| Formula | Symmetry | System | Theory | Remark | Result |
|---|---|---|---|---|---|
| V2SeS | Pmc21 | - | AM05 | - | computed band gap 0.00 eV |
| rhombohedral La6SeSO6 | R3 | - | HSE | - | computed band gap 0.81 eV |
| Ca2Sc2AlSe6 | C2/m | - | r²SCAN | - | shear sound speed (polycrystalline) 2.909 km/s; Debye temperature from elastic wave velocities 331.4 K |
| cubic RuCuAl | F-43m | - | GGA-PBEsol | - | Voigt-Reuss-Hill Poisson ratio ν_VRH 0.454 |
| monoclinic RuNi4Al5 | C2/m | - | LDA | - | computed band gap 0.00 eV |
| MoRuAl | I4mm | - | HSE | - | N(E) within ~0.4 eV of EF 0.388 states/eV per atom |
| tetragonal VMoRu(100) slab | P4/nmm | 12.1 Å thick film | SOGGA | - | work function 3.90 eV |
| orthorhombic Hf3CoGe2(100) slab | Pnma | 10.5 Å thick film | r2SCAN+rVV10 | - | N(E) within ~0.2 eV of EF 0.625 states/eV per atom |
| orthorhombic La4PdAg3 | Pmm2 | - | r²SCAN | - | lattice parameter along the a axis 4.036 Å; length of lattice vector b 4.891 Å; c-axis lattice parameter 11.36 Å |
| Nb2GaN | P63/mmc | - | HSE | - | N(E) within ~0.2 eV of EF 0.318 states/eV per atom |
| tetragonal NbRu2Cu | P4/mmm | - | HSE | - | N(E) within ~0.4 eV of EF 0.620 states/eV per atom |
| trigonal Co2AlGe2 | P-3m1 | neutral Al-site vacancy, 30-atom supercell | GGA-PBEsol | - | average displacement of first-nearest-neighbor atoms away from the defect site -0.022 Å; largest atomic shift in the host crystal 0.052 Å |
| rhombohedral Sc4CoPd2Zn(10-10) slab | R-3m | 6.6 Å thick film | mBEEF | doubtful: it includes the strain energy of another functional's geometry | γ_surf 1.52 J m-2 |
| trigonal Au3CuIn2Sn6 | P-3m1 | - | HSE | - | N(E) within ~0.4 eV of EF 0.356 states/eV per atom |
| monoclinic Zn7Al | C2/m | - | r²SCAN | - | lattice parameter along the a axis 5.486 Å; length of lattice vector b 5.486 Å; c-axis lattice parameter 8.224 Å |
| monoclinic SrBiO2Br(010) slab | P2_1/m | 8.5 Å thick film | TASK | - | computed Eg (direct) 4.552 eV |
| monoclinic Al2B3As3Sb2 | C2 | Ga-on-Al substitution (site 2 of 2), 1 of 10 replaced | GGA-PBEsol | doubtful: it relaxed to a cell whose proportions differ from the given one's by over 8% | N(E) within ~0.4 eV of EF 0.163 states/eV per atom |
| tetragonal PdNi4Cu4(001) slab | I4/mmm | 7.1 Å thick film | r2SCAN+rVV10 | doubtful | spin polarisation near the Fermi level -62.10 % |
| monoclinic manganese(II) pyroarsenate(110) slab | C2/m | 15.7 Å thick film | LDA | not the ground state | IP 4.96 eV |
| orthorhombic Mg8S3O2SeTe2 | Pmm2 | - | HSE | doubtful: it includes the strain energy of another functional's geometry | heat of formation -1.50 eV/atom |
| rhombohedral Fe2CoNi2 | R-3m | - | GGA-PBEsol | - | net spin moment 1.51 μB/atom |
| hexagonal PdPtGe(10-10) slab | P6_3mc | 7.1 Å thick film | r2SCAN+SOC | - | computed band gap 0.00 eV |
| tetragonal Ta2NbSe12I | P-42_1c | - | r²SCAN | - | orientationally averaged effective hole mass (harmonic average) 1.222 m₀; maximum zone-centre vibrational frequency of the computational cell 311.8 cm^-1 |
| Hf4C3 | R-3m | (10-11) surface, 14.1 Å film | r²SCAN | - | mean distance to the closest neighbouring atom 2.209 Å; slab thickness d between the centres of the outermost atoms 13.30 Å; separation of the closest pair of atoms 2.026 Å |
| rhombohedral SrMg4AgZn2 | R-3m | In-on-Ag substitution, 1 of 4 replaced | GGA-PBEsol | - | N(E) within ~0.4 eV of EF 0.435 states/eV per atom |
| MnNi3S4 | P-43m | As substituting for S, 1 in 16 | MACE-MPA-0 (machine-learned potential) | - | substitutional energy 0.74 eV |
| rhombohedral CaCu3 | R-3m | - | optB88-vdW | - | N(E) within ~0.2 eV of EF 0.396 states/eV per atom; mean magnitude of the group velocity on the Fermi surface 7.484 10⁵ m/s |
| tetragonal Ta2Ru3IrAl2(110) slab | P4mm | 10.8 Å thick film | r²SCAN | - | computed band gap 0.00 eV |
| monoclinic CdHgZnSe3 | Cm | - | PET-OMat-S (machine-learned potential) | - | G_Hill 18.18 GPa; Young's modulus (Voigt–Reuss–Hill average) 48.23 GPa; Voigt-Reuss-Hill Poisson ratio ν_VRH 0.326; aggregate compressional wave velocity VP 3.402 km/s; shear sound speed (polycrystalline) 1.727 km/s; Debye temperature from elastic wave velocities 189.9 K |
| ZrRh6Ge4 | P-6m2 | neutral Ge vacancy (9-fold site), 33-atom cell | HSE | - | N(E) within ~0.4 eV of EF 0.368 states/eV per atom |
| tetragonal IrPd3 | I4/mmm | - | GGA-PBEsol | - | N(E) within ~0.4 eV of EF 1.451 states/eV per atom |
| trigonal Ca2MgO3 | P-3m1 | Cu-on-Mg substitution, 1 of 4 replaced | r2SCAN+rVV10 | - | computed widest gap in the density of states around EF 3.098 eV; computed energy gap between occupied and unoccupied states 0.000 eV |